Calculated properties

According to DFT-HSE06, Ta on Dy's site in Dy2O3 (Ia-3) (on the 24d site with 6 O neighbours at a mean 2.28 Å) (remark: a charge may not be stable) has a zero phonon line (hole capture at charge +1) of 4.63 eV, a relaxation energy (hole capture at charge +1) of 1.05 eV, a mean phonon energy (hole capture at charge +1) of 73 meV, a lower bound on the Huang Rhys factor (hole capture at charge +1) of 14.5, a classical barrier to nonradiative capture (hole capture at charge +1) of 3.04 eV and an emission peak if radiative (hole capture at charge +1) of 3.58 eV.

At the r2SCAN with HSE06 band edges + a polaron self-interaction correction level, Na on Mg's site in MgO (Fm-3m) (remark: this method missed its lab check on levels) shows a zero phonon line (electron capture at charge 0) of 5.37 eV, a relaxation energy (electron capture at charge 0) of 1.11 eV, a mean phonon energy (electron capture at charge 0) of 68 meV, a lower bound on the Huang Rhys factor (electron capture at charge 0) of 16.3, a classical barrier to nonradiative capture (electron capture at charge 0) of 4.08 eV and an emission width at 300 K (electron capture at charge 0) of 0.70 eV.

According to DD-RSH-CAM, Mn incorporated on the Zr sublattice in monoclinic ZrO2 (P21/c) (remark: this method missed its lab check on levels) has a zero phonon line (electron capture at charge -1) of 3.37 eV, a relaxation energy (electron capture at charge -1) of 1.68 eV, a mean phonon energy (electron capture at charge -1) of 73 meV, a lower bound on the Huang Rhys factor (electron capture at charge -1) of 23.0, a classical barrier to nonradiative capture (electron capture at charge -1) of 0.43 eV and an emission peak if radiative (electron capture at charge -1) of 1.70 eV.

According to DFT-HSE06, Ti incorporated on the Al sublattice in zinc-blende AlP (F-43m) (remark: this method missed its lab check on levels) has a zero phonon line (electron capture at charge +1) of 1.30 eV, a relaxation energy (electron capture at charge +1) of 0.21 eV, a mean phonon energy (electron capture at charge +1) of 49 meV, a lower bound on the Huang Rhys factor (electron capture at charge +1) of 4.3, a classical barrier to nonradiative capture (electron capture at charge +1) of 1.43 eV and an emission peak if radiative (electron capture at charge +1) of 1.09 eV.

At the DD-RSH-CAM level, B on O's site in HfSiO4 (I41/amd) (remark: a charge may not be stable) shows a zero phonon line (hole capture at charge +2) of 4.86 eV, a relaxation energy (hole capture at charge +2) of 2.16 eV, a mean phonon energy (hole capture at charge +2) of 83 meV, a lower bound on the Huang Rhys factor (hole capture at charge +2) of 26.1, a classical barrier to nonradiative capture (hole capture at charge +2) of 0.85 eV and an emission peak if radiative (hole capture at charge +2) of 2.71 eV.

According to r2SCAN with HSE06 band edges + a polaron self-interaction correction, Na on Al's site in zinc-blende AlAs (F-43m) has a zero phonon line (electron capture at charge -1) of 0.84 eV, a relaxation energy (electron capture at charge -1) of 0.34 eV, a mean phonon energy (electron capture at charge -1) of 34 meV, a lower bound on the Huang Rhys factor (electron capture at charge -1) of 10.1, a classical barrier to nonradiative capture (electron capture at charge -1) of 0.18 eV and an emission width at 300 K (electron capture at charge -1) of 0.33 eV.

At the r2SCAN with HSE06 band edges level, the Co interstitial in orthorhombic Ta3N5 (remark: a lower state may be missing) shows a zero phonon line (electron capture at charge +2) of 1.18 eV, a relaxation energy (electron capture at charge +2) of 0.74 eV, a mean phonon energy (electron capture at charge +2) of 50 meV, a lower bound on the Huang Rhys factor (electron capture at charge +2) of 14.8 and a classical barrier to nonradiative capture (electron capture at charge +2) of 0.07 eV.

At the DD-RSH-CAM level, H incorporated on the O sublattice in hafnium zirconium oxide HfZrO4 (P-1) (an ordered alloy, on the 2i site with 1 Hf + 2 Zr + 1 O neighbours at a mean 2.20 Å) (remark: the carriers may be the host's own; a charge may not be stable; this method missed its lab check on levels) shows a zero phonon line (hole capture at charge 0) of 5.82 eV, a relaxation energy (hole capture at charge 0) of 0.88 eV, a mean phonon energy (hole capture at charge 0) of 80 meV, a lower bound on the Huang Rhys factor (hole capture at charge 0) of 10.9, a classical barrier to nonradiative capture (hole capture at charge 0) of 6.97 eV and an emission peak if radiative (hole capture at charge 0) of 4.94 eV.

At the r2SCAN+rVV10 with HSE06 band edges level, Ni incorporated on the W sublattice in 2H-WS2 (remark: a lower state may be missing; this method missed its lab check on levels) shows a zero phonon line (electron capture at charge 0) of 0.89 eV, a relaxation energy (electron capture at charge 0) of 0.07 eV and an emission width at 300 K (electron capture at charge 0) of 0.14 eV.

According to DFT-HSE06, In incorporated on the Mo sublattice in α-MoTe2 (remark: not checked against measurements) has a zero phonon line (electron capture at charge 0) of 0.72 eV, a relaxation energy (electron capture at charge 0) of 0.10 eV, a mean phonon energy (electron capture at charge 0) of 15 meV, a lower bound on the Huang Rhys factor (electron capture at charge 0) of 6.5, a classical barrier to nonradiative capture (electron capture at charge 0) of 0.96 eV and an emission peak if radiative (electron capture at charge 0) of 0.62 eV.

At the r2SCAN with HSE06 band edges level, Ru incorporated on the Ga sublattice in zinc-blende GaAs shows a zero phonon line (electron capture at charge +1) of 0.70 eV.

According to DFT-HSE06, Cr incorporated on the Sc sublattice in cubic Sc2O3 (Ia-3) (on the 8a site with 6 O neighbours at a mean 2.12 Å) (remark: this method missed its lab check on levels) has a zero phonon line (electron capture at charge +1) of 4.32 eV, a relaxation energy (electron capture at charge +1) of 1.06 eV, a mean phonon energy (electron capture at charge +1) of 78 meV, a lower bound on the Huang Rhys factor (electron capture at charge +1) of 13.5, a classical barrier to nonradiative capture (electron capture at charge +1) of 2.51 eV and an emission peak if radiative (electron capture at charge +1) of 3.26 eV.